First-principles data

Compound & Space group & Case & Theory & Remark & Result \\
\hline
W$_{2}$TiSi$_{2}$C$_{5}$ & R3m & germanium-on-carbon substitution (site 3 of 5), 1/20 substitution & r2SCAN & - & a 3.179 Å; cell parameter along the c axis 41.96 Å; doped-site bond distance d$_{avg}$, averaged over the 4 nearest neighbours 2.478 Å; volume change per atom 2.992 % \\
CoPtCu$_{2}$ & I4/mmm & (100) face, film thickness 5.5 Å & PBEsol & - & surface formation energy 2.13 J m⁻² \\
ZrMoO$_{5}$ & C2/c & - & LDA & doubtful: it includes the strain energy of another functional's geometry & heat of formation -2.69 eV per atom \\
MgHf$_{3}$Pd$_{12}$ & P4/mmm & zinc-on-palladium substitution (site 1 of 5), 1/24 substitution & r2SCAN & - & energy of substitution -0.68 eV \\
wolframite-type iron(II) molybdate & - & (001) face, film thickness 7.3 Å & r2SCAN & - & magnetic moment 0.67 μB/atom \\
AlGeO$_{3}$ & P-31m & (10-10) face, film thickness 4.2 Å & WC & - & ionization potential (IP) 6.55 eV \\
SmOF (samarium oxyfluoride) & Pnma & (010) face, film thickness 7.4 Å & PBEsol & - & max. atomic spin moment m$_{s}$ 4.936 Bohr magnetons \\
Ir$_{4}$Rh$_{3}$ & Fmmm & - & PBEsol & - & volume 13.8 Å^3/atom \\